Relaxed structures from a DFT study of Al(C2H5)(dmap) adsorbed on Al/Cu-terminated η2-CuAl(001) (axes b < c < a)

They can include metastable forms and reference structures, such as a clean host or a free molecule. Learned potentials proposed many of the starting structures, and made any amorphous part.

A slab (Al73C7Cu66H17NO), relaxed in rev-vdW-DF2 with the first 96 atoms held:
165
Lattice="12.7364 0 0 -3.9308 11.6078 0 0 0 30" pbc="T T F"
Al 2.988 1.012 6
Al 9.356 1.012 6
Cu 0.957 2.48 6.026
Cu 7.325 2.48 6.026
Al 1.677 4.881 6
Al 8.045 4.881 6
Cu -0.354 6.35 6.026
Cu 6.015 6.35 6.026
Al 0.367 8.75 6
Al 6.735 8.75 6
Cu -1.664 10.219 6.026
Cu 4.704 10.219 6.026
Al 0.236 0.08 6.053
Al 6.604 0.08 6.053
Al -1.074 3.949 6.053
Al 5.294 3.949 6.053
Al -2.385 7.819 6.053
Al 3.984 7.819 6.053
Cu 3.058 3.192 7.314
Cu 9.426 3.192 7.314
Cu 1.748 7.061 7.314
Cu 8.116 7.061 7.314
Cu 0.438 10.931 7.314
Cu 6.806 10.931 7.314
Cu 5.284 1.789 7.399
Cu 11.652 1.789 7.399
Cu 3.973 5.659 7.399
Cu 10.341 5.659 7.399
Cu 2.663 9.528 7.399
Cu 9.031 9.528 7.399
Al 0.909 2.464 8.638
Al 7.277 2.464 8.638
Al -0.401 6.334 8.638
Al 5.967 6.334 8.638
Al -1.711 10.203 8.638
Al 4.657 10.203 8.638
Al 3.487 1.181 8.86
Al 9.855 1.181 8.86
Al 2.177 5.05 8.86
Al 8.545 5.05 8.86
Al 0.866 8.919 8.86
Al 7.235 8.919 8.86
Al 4.754 3.767 9.083
Al 11.123 3.767 9.083
Al 3.444 7.636 9.083
Al 9.812 7.636 9.083
Al 2.134 11.505 9.083
Al 8.502 11.505 9.083
Cu 1.69 0.572 10.321
Cu 8.059 0.572 10.321
Cu 0.38 4.442 10.321
Cu 6.748 4.442 10.321
Cu -0.93 8.311 10.321
Cu 5.438 8.311 10.321
Cu 2.605 3.039 10.406
Cu 8.974 3.039 10.406
Cu 1.295 6.908 10.406
Cu 7.663 6.908 10.406
Cu -0.015 10.777 10.406
Cu 6.353 10.777 10.406
Al 3.986 1.35 11.72
Al 10.354 1.35 11.72
Al 0.37 2.282 11.668
Al 6.738 2.282 11.668
Cu 4.707 3.75 11.694
Cu 11.075 3.75 11.694
Al 2.676 5.219 11.72
Al 9.044 5.219 11.72
Al -0.941 6.151 11.668
Al 5.427 6.151 11.668
Cu 3.397 7.62 11.694
Cu 9.765 7.62 11.694
Al 1.366 9.088 11.72
Al 7.734 9.088 11.72
Al -2.251 10.02 11.668
Al 4.117 10.02 11.668
Cu 2.086 11.489 11.694
Cu 8.455 11.489 11.694
Cu 1.75 0.593 12.982
Cu 8.119 0.593 12.982
Cu 0.44 4.462 12.982
Cu 6.808 4.462 12.982
Cu -0.87 8.331 12.982
Cu 5.498 8.331 12.982
Cu 2.666 3.059 13.067
Cu 9.034 3.059 13.067
Cu 1.355 6.928 13.067
Cu 7.723 6.928 13.067
Cu 0.045 10.798 13.067
Cu 6.413 10.798 13.067
Al 4.659 3.734 14.305
Al 11.028 3.734 14.305
Al 3.349 7.604 14.305
Al 9.717 7.604 14.305
Al 2.039 11.473 14.305
Al 8.407 11.473 14.305
Al 0.847 2.443 14.55
Al 7.217 2.442 14.554
Al -0.464 6.319 14.552
Al 5.91 6.302 14.553
Al -1.717 10.191 14.596
Al 4.588 10.191 14.552
Al 3.417 1.193 14.761
Al 9.785 1.162 14.768
Al 2.112 5.032 14.78
Al 8.478 5.02 14.766
Al 0.821 8.869 14.767
Al 7.137 8.891 14.857
Cu 9.188 9.568 16.026
Cu 5.423 1.828 16.079
Cu 11.79 1.849 16.077
Cu 4.122 5.72 16.091
Cu 10.495 5.679 16.069
Cu 2.81 9.575 16.092
Cu 1.211 0.388 16.168
Cu 7.557 0.403 16.176
Cu -0.096 4.276 16.181
Cu 6.253 4.27 16.173
Cu -1.437 8.161 16.219
Cu 4.984 8.159 16.192
Al 8.956 7.312 17.001
Al 7.644 11.213 17.016
Al 3.966 3.492 17.139
Al 1.29 11.218 17.134
Al 10.338 3.493 17.169
Al 2.654 7.376 17.151
Cu 3.296 1.107 17.27
Cu 9.655 1.121 17.274
Al 1.319 2.59 17.321
Al 7.663 2.59 17.336
Cu 2.005 4.992 17.298
Cu 8.353 4.96 17.272
Al 0 6.474 17.325
Cu 0.668 8.863 17.277
Al 6.355 6.462 17.362
Al 5.031 10.336 17.365
Cu 7.094 8.884 17.499
Al -1.411 10.313 17.546
O -2.318 10.137 19.204
Al 8.788 9.165 19.275
H 12.384 0.649 19.571
H 9.02 6.631 19.563
H 10.731 0.075 19.9
H 1.788 0.445 19.963
H -1.32 7.472 20.079
H 0.115 11.111 20.09
C 11.725 0.221 20.341
C 9.232 7.462 20.264
C -2.032 11.012 20.328
C -2.095 7.253 20.833
N 8.325 10.527 20.814
C -0.62 10.818 20.852
H 8.467 7.309 21.052
H -0.445 9.768 21.125
H 11.655 0.929 21.186
H -1.937 6.214 21.169
H 6.426 9.743 21.288
C -3.066 10.713 21.415
H -1.885 7.899 21.701
H -0.461 11.454 21.738
C 7.376 9.958 21.797
H -2.801 9.777 21.929
H 7.783 9.027 22.208
H -3.084 11.529 22.16
H 7.197 10.675 22.616

A slab (Al73C7Cu66H17NO), relaxed in rev-vdW-DF2 with the first 96 atoms held:
165
Lattice="12.7364 0 0 -3.9308 11.6078 0 0 0 30" pbc="T T F"
Al 2.988 1.012 6
Al 9.356 1.012 6
Cu 0.957 2.48 6.026
Cu 7.325 2.48 6.026
Al 1.677 4.881 6
Al 8.045 4.881 6
Cu -0.354 6.35 6.026
Cu 6.015 6.35 6.026
Al 0.367 8.75 6
Al 6.735 8.75 6
Cu -1.664 10.219 6.026
Cu 4.704 10.219 6.026
Al 0.236 0.08 6.053
Al 6.604 0.08 6.053
Al -1.074 3.949 6.053
Al 5.294 3.949 6.053
Al -2.385 7.819 6.053
Al 3.984 7.819 6.053
Cu 3.058 3.192 7.314
Cu 9.426 3.192 7.314
Cu 1.748 7.061 7.314
Cu 8.116 7.061 7.314
Cu 0.438 10.931 7.314
Cu 6.806 10.931 7.314
Cu 5.284 1.789 7.399
Cu 11.652 1.789 7.399
Cu 3.973 5.659 7.399
Cu 10.341 5.659 7.399
Cu 2.663 9.528 7.399
Cu 9.031 9.528 7.399
Al 0.909 2.464 8.638
Al 7.277 2.464 8.638
Al -0.401 6.334 8.638
Al 5.967 6.334 8.638
Al -1.711 10.203 8.638
Al 4.657 10.203 8.638
Al 3.487 1.181 8.86
Al 9.855 1.181 8.86
Al 2.177 5.05 8.86
Al 8.545 5.05 8.86
Al 0.866 8.919 8.86
Al 7.235 8.919 8.86
Al 4.754 3.767 9.083
Al 11.123 3.767 9.083
Al 3.444 7.636 9.083
Al 9.812 7.636 9.083
Al 2.134 11.505 9.083
Al 8.502 11.505 9.083
Cu 1.69 0.572 10.321
Cu 8.059 0.572 10.321
Cu 0.38 4.442 10.321
Cu 6.748 4.442 10.321
Cu -0.93 8.311 10.321
Cu 5.438 8.311 10.321
Cu 2.605 3.039 10.406
Cu 8.974 3.039 10.406
Cu 1.295 6.908 10.406
Cu 7.663 6.908 10.406
Cu -0.015 10.777 10.406
Cu 6.353 10.777 10.406
Al 3.986 1.35 11.72
Al 10.354 1.35 11.72
Al 0.37 2.282 11.668
Al 6.738 2.282 11.668
Cu 4.707 3.75 11.694
Cu 11.075 3.75 11.694
Al 2.676 5.219 11.72
Al 9.044 5.219 11.72
Al -0.941 6.151 11.668
Al 5.427 6.151 11.668
Cu 3.397 7.62 11.694
Cu 9.765 7.62 11.694
Al 1.366 9.088 11.72
Al 7.734 9.088 11.72
Al -2.251 10.02 11.668
Al 4.117 10.02 11.668
Cu 2.086 11.489 11.694
Cu 8.455 11.489 11.694
Cu 1.75 0.593 12.982
Cu 8.119 0.593 12.982
Cu 0.44 4.462 12.982
Cu 6.808 4.462 12.982
Cu -0.87 8.331 12.982
Cu 5.498 8.331 12.982
Cu 2.666 3.059 13.067
Cu 9.034 3.059 13.067
Cu 1.355 6.928 13.067
Cu 7.723 6.928 13.067
Cu 0.045 10.798 13.067
Cu 6.413 10.798 13.067
Al 4.659 3.734 14.305
Al 11.028 3.734 14.305
Al 3.349 7.604 14.305
Al 9.717 7.604 14.305
Al 2.039 11.473 14.305
Al 8.407 11.473 14.305
Al 0.855 2.444 14.542
Al 7.205 2.437 14.54
Al -0.458 6.315 14.542
Al 5.914 6.315 14.546
Al -1.768 10.18 14.539
Al 4.651 10.202 14.638
Al 9.802 1.21 14.742
Al 3.44 1.164 14.759
Al 2.116 5.03 14.774
Al 8.482 5.024 14.78
Al 0.814 8.901 14.756
Al 7.213 8.864 14.751
Cu 7.607 0.404 16.134
Cu 5.45 1.8 16.112
Cu 11.816 1.84 16.07
Cu 4.13 5.708 16.072
Cu 10.496 5.708 16.069
Cu 4.98 8.162 16.132
Cu 2.786 9.626 16.09
Cu 9.197 9.581 16.076
Cu 1.221 0.407 16.162
Cu -0.084 4.284 16.162
Cu 6.281 4.285 16.151
Cu -1.393 8.153 16.16
Al 4 3.502 17.142
Al 10.361 3.503 17.145
Al 2.68 7.386 17.104
Al 7.702 11.224 17.14
Cu 9.699 1.121 17.231
Al 9.056 7.375 17.151
Cu 3.332 1.129 17.26
Al 1.333 2.604 17.306
Al 7.696 2.598 17.28
Cu 2.022 4.997 17.295
Cu 8.383 4.995 17.297
Al 0.028 6.481 17.311
Al 6.378 6.482 17.322
Cu 0.718 8.873 17.261
Cu 7.086 8.851 17.257
Al -1.221 10.367 17.268
Al 1.472 11.301 17.504
Al 5.038 10.291 17.573
O 2.057 11.272 19.311
Al 3.48 10.07 19.588
H 3.743 1.18 19.796
H 4.254 6.976 19.809
H 8.407 1.383 19.862
H 6.177 1.645 19.889
H 1.967 8.063 20.005
C 5.792 0.695 20.311
H 9.797 0.452 20.433
C 2.83 8.458 20.573
C 4.326 0.854 20.672
C 8.827 0.866 20.735
C 3.864 7.338 20.776
H -0.019 11.506 21.027
N 4.005 11.372 21.166
H 3.443 6.462 21.298
H 4.74 7.677 21.354
C 6.599 0.286 21.545
H 4.21 1.614 21.46
H 2.395 8.756 21.549
H 8.967 1.587 21.56
H 5.592 10.238 21.967
H 2.135 11.082 22.063
H 6.697 1.139 22.242
C 4.636 10.664 22.301
H 3.984 9.853 22.644
H 4.826 11.364 23.133

A slab (Al73C7Cu66H17NO), relaxed in rev-vdW-DF2 with the first 96 atoms held:
165
Lattice="12.7364 0 0 -3.9308 11.6078 0 0 0 30" pbc="T T F"
Al 2.988 1.012 6
Al 9.356 1.012 6
Cu 0.957 2.48 6.026
Cu 7.325 2.48 6.026
Al 1.677 4.881 6
Al 8.045 4.881 6
Cu -0.354 6.35 6.026
Cu 6.015 6.35 6.026
Al 0.367 8.75 6
Al 6.735 8.75 6
Cu -1.664 10.219 6.026
Cu 4.704 10.219 6.026
Al 0.236 0.08 6.053
Al 6.604 0.08 6.053
Al -1.074 3.949 6.053
Al 5.294 3.949 6.053
Al -2.385 7.819 6.053
Al 3.984 7.819 6.053
Cu 3.058 3.192 7.314
Cu 9.426 3.192 7.314
Cu 1.748 7.061 7.314
Cu 8.116 7.061 7.314
Cu 0.438 10.931 7.314
Cu 6.806 10.931 7.314
Cu 5.284 1.789 7.399
Cu 11.652 1.789 7.399
Cu 3.973 5.659 7.399
Cu 10.341 5.659 7.399
Cu 2.663 9.528 7.399
Cu 9.031 9.528 7.399
Al 0.909 2.464 8.638
Al 7.277 2.464 8.638
Al -0.401 6.334 8.638
Al 5.967 6.334 8.638
Al -1.711 10.203 8.638
Al 4.657 10.203 8.638
Al 3.487 1.181 8.86
Al 9.855 1.181 8.86
Al 2.177 5.05 8.86
Al 8.545 5.05 8.86
Al 0.866 8.919 8.86
Al 7.235 8.919 8.86
Al 4.754 3.767 9.083
Al 11.123 3.767 9.083
Al 3.444 7.636 9.083
Al 9.812 7.636 9.083
Al 2.134 11.505 9.083
Al 8.502 11.505 9.083
Cu 1.69 0.572 10.321
Cu 8.059 0.572 10.321
Cu 0.38 4.442 10.321
Cu 6.748 4.442 10.321
Cu -0.93 8.311 10.321
Cu 5.438 8.311 10.321
Cu 2.605 3.039 10.406
Cu 8.974 3.039 10.406
Cu 1.295 6.908 10.406
Cu 7.663 6.908 10.406
Cu -0.015 10.777 10.406
Cu 6.353 10.777 10.406
Al 3.986 1.35 11.72
Al 10.354 1.35 11.72
Al 0.37 2.282 11.668
Al 6.738 2.282 11.668
Cu 4.707 3.75 11.694
Cu 11.075 3.75 11.694
Al 2.676 5.219 11.72
Al 9.044 5.219 11.72
Al -0.941 6.151 11.668
Al 5.427 6.151 11.668
Cu 3.397 7.62 11.694
Cu 9.765 7.62 11.694
Al 1.366 9.088 11.72
Al 7.734 9.088 11.72
Al -2.251 10.02 11.668
Al 4.117 10.02 11.668
Cu 2.086 11.489 11.694
Cu 8.455 11.489 11.694
Cu 1.75 0.593 12.982
Cu 8.119 0.593 12.982
Cu 0.44 4.462 12.982
Cu 6.808 4.462 12.982
Cu -0.87 8.331 12.982
Cu 5.498 8.331 12.982
Cu 2.666 3.059 13.067
Cu 9.034 3.059 13.067
Cu 1.355 6.928 13.067
Cu 7.723 6.928 13.067
Cu 0.045 10.798 13.067
Cu 6.413 10.798 13.067
Al 4.659 3.734 14.305
Al 11.028 3.734 14.305
Al 3.349 7.604 14.305
Al 9.717 7.604 14.305
Al 2.039 11.473 14.305
Al 8.407 11.473 14.305
Al 0.849 2.441 14.546
Al 7.221 2.445 14.55
Al 4.561 10.18 14.502
Al -0.459 6.316 14.55
Al 5.932 6.307 14.565
Al -1.769 10.18 14.551
Al 9.79 1.149 14.78
Al 3.417 1.161 14.783
Al 2.114 5.028 14.778
Al 8.5 5.006 14.758
Al 0.804 8.898 14.783
Al 7.148 8.931 14.815
Cu 5.435 1.832 16.073
Cu 11.803 1.841 16.075
Cu 4.131 5.712 16.074
Cu 10.497 5.708 16.076
Cu 2.829 9.577 16.094
Cu 9.174 9.587 16.064
Cu 1.222 0.412 16.177
Cu 7.584 0.421 16.174
Cu -0.089 4.28 16.168
Cu 6.269 4.279 16.178
Cu -1.42 8.148 16.193
Cu 4.986 8.126 16.154
Al 3.97 3.498 17.121
Al 2.673 7.367 17.145
Al 8.957 7.353 17.07
Al 10.355 3.512 17.151
Al 5.124 10.368 17.217
Al 1.366 11.241 17.16
Al 7.773 11.263 17.213
Cu 3.326 1.122 17.305
Cu 9.704 1.133 17.299
Al 1.323 2.603 17.329
Al 7.701 2.611 17.325
Cu 2.012 4.993 17.295
Cu 8.376 4.988 17.263
Al 0.015 6.471 17.327
Cu 0.702 8.86 17.297
Al -1.297 10.342 17.332
Cu 7.081 8.895 17.372
Al 6.319 6.407 17.47
O 5.859 6.562 19.304
Al 6.14 8.417 19.508
H 4.073 9.873 19.648
H 5.191 3.966 19.825
H 8.805 6.792 19.84
H 7.298 5.208 19.921
C 6.386 5.689 20.331
H 3.205 7.549 20.32
H 9.258 8.465 20.256
C 4.576 9.265 20.427
C 8.804 7.543 20.643
C 5.376 4.617 20.692
H 4.421 5.069 20.998
C 3.521 8.326 21.037
N 7.414 7.825 21.08
H 4.9 10.018 21.17
H 2.611 8.867 21.345
H 5.757 3.986 21.511
C 6.743 6.571 21.529
H 9.396 7.163 21.494
H 7.883 9.754 21.8
H 3.896 7.798 21.93
H 5.821 6.864 22.054
H 7.389 6.023 22.238
C 7.45 8.817 22.177
H 6.432 9.013 22.534
H 8.069 8.446 23.012

A slab (Al73C7Cu66H17NO), relaxed in rev-vdW-DF2 with the first 96 atoms held:
165
Lattice="12.7364 0 0 -3.9308 11.6078 0 0 0 30" pbc="T T F"
Al 2.988 1.012 6
Al 9.356 1.012 6
Cu 0.957 2.48 6.026
Cu 7.325 2.48 6.026
Al 1.677 4.881 6
Al 8.045 4.881 6
Cu -0.354 6.35 6.026
Cu 6.015 6.35 6.026
Al 0.367 8.75 6
Al 6.735 8.75 6
Cu -1.664 10.219 6.026
Cu 4.704 10.219 6.026
Al 0.236 0.08 6.053
Al 6.604 0.08 6.053
Al -1.074 3.949 6.053
Al 5.294 3.949 6.053
Al -2.385 7.819 6.053
Al 3.984 7.819 6.053
Cu 3.058 3.192 7.314
Cu 9.426 3.192 7.314
Cu 1.748 7.061 7.314
Cu 8.116 7.061 7.314
Cu 0.438 10.931 7.314
Cu 6.806 10.931 7.314
Cu 5.284 1.789 7.399
Cu 11.652 1.789 7.399
Cu 3.973 5.659 7.399
Cu 10.341 5.659 7.399
Cu 2.663 9.528 7.399
Cu 9.031 9.528 7.399
Al 0.909 2.464 8.638
Al 7.277 2.464 8.638
Al -0.401 6.334 8.638
Al 5.967 6.334 8.638
Al -1.711 10.203 8.638
Al 4.657 10.203 8.638
Al 3.487 1.181 8.86
Al 9.855 1.181 8.86
Al 2.177 5.05 8.86
Al 8.545 5.05 8.86
Al 0.866 8.919 8.86
Al 7.235 8.919 8.86
Al 4.754 3.767 9.083
Al 11.123 3.767 9.083
Al 3.444 7.636 9.083
Al 9.812 7.636 9.083
Al 2.134 11.505 9.083
Al 8.502 11.505 9.083
Cu 1.69 0.572 10.321
Cu 8.059 0.572 10.321
Cu 0.38 4.442 10.321
Cu 6.748 4.442 10.321
Cu -0.93 8.311 10.321
Cu 5.438 8.311 10.321
Cu 2.605 3.039 10.406
Cu 8.974 3.039 10.406
Cu 1.295 6.908 10.406
Cu 7.663 6.908 10.406
Cu -0.015 10.777 10.406
Cu 6.353 10.777 10.406
Al 3.986 1.35 11.72
Al 10.354 1.35 11.72
Al 0.37 2.282 11.668
Al 6.738 2.282 11.668
Cu 4.707 3.75 11.694
Cu 11.075 3.75 11.694
Al 2.676 5.219 11.72
Al 9.044 5.219 11.72
Al -0.941 6.151 11.668
Al 5.427 6.151 11.668
Cu 3.397 7.62 11.694
Cu 9.765 7.62 11.694
Al 1.366 9.088 11.72
Al 7.734 9.088 11.72
Al -2.251 10.02 11.668
Al 4.117 10.02 11.668
Cu 2.086 11.489 11.694
Cu 8.455 11.489 11.694
Cu 1.75 0.593 12.982
Cu 8.119 0.593 12.982
Cu 0.44 4.462 12.982
Cu 6.808 4.462 12.982
Cu -0.87 8.331 12.982
Cu 5.498 8.331 12.982
Cu 2.666 3.059 13.067
Cu 9.034 3.059 13.067
Cu 1.355 6.928 13.067
Cu 7.723 6.928 13.067
Cu 0.045 10.798 13.067
Cu 6.413 10.798 13.067
Al 4.659 3.734 14.305
Al 11.028 3.734 14.305
Al 3.349 7.604 14.305
Al 9.717 7.604 14.305
Al 2.039 11.473 14.305
Al 8.407 11.473 14.305
Al 0.853 2.448 14.542
Al -0.462 6.31 14.535
Al 5.898 6.311 14.543
Al -1.763 10.181 14.548
Al 7.226 2.441 14.551
Al 4.651 10.201 14.633
Al 3.423 1.16 14.78
Al 9.798 1.211 14.753
Al 2.126 5.037 14.759
Al 8.477 5.034 14.78
Al 0.815 8.897 14.755
Al 7.201 8.864 14.754
Cu 5.433 1.849 16.076
Cu 11.809 1.85 16.069
Cu 6.281 4.282 16.15
Cu 4.11 5.745 16.099
Cu 10.495 5.71 16.071
Cu 4.969 8.161 16.143
Cu 2.82 9.534 16.075
Cu 9.191 9.585 16.075
Cu 1.213 0.413 16.175
Cu 7.589 0.406 16.166
Cu -0.086 4.29 16.157
Cu -1.396 8.147 16.156
Al 10.359 3.514 17.15
Al 9.048 7.376 17.148
Al 1.35 11.228 17.073
Al 7.681 11.237 17.119
Al 3.995 3.522 17.155
Cu 7.073 8.858 17.243
Cu 3.323 1.128 17.299
Cu 9.691 1.147 17.263
Al 1.329 2.614 17.31
Al 7.688 2.601 17.331
Cu 2.026 5.002 17.262
Cu 8.382 4.996 17.298
Al 0.096 6.5 17.262
Al 6.374 6.471 17.3
Cu 0.714 8.86 17.258
Al -1.295 10.336 17.323
Al 2.815 7.413 17.491
Al 4.996 10.384 17.554
O 3.357 7.672 19.3
Al 4.73 8.911 19.619
H 1.838 9.975 19.665
H 2.061 5.368 19.974
H 1.419 7.756 20.01
H 7.882 9.163 19.968
H 2.805 11.414 20.081
H 6.428 7.127 20.305
C 2.417 7.461 20.389
C 2.343 10.503 20.488
C 2.397 6.003 20.808
C 6.149 8.093 20.767
C 7.416 8.945 20.944
H 3.406 5.679 21.109
N 3.397 9.643 21.073
H 1.598 10.774 21.256
H 7.199 9.922 21.409
C 2.823 8.366 21.562
H 8.179 8.448 21.566
H 1.706 5.857 21.654
H 4.542 11.281 21.741
H 5.742 7.817 21.759
H 3.6 7.867 22.161
H 1.951 8.553 22.216
C 4.08 10.376 22.16
H 4.862 9.745 22.599
H 3.36 10.67 22.943
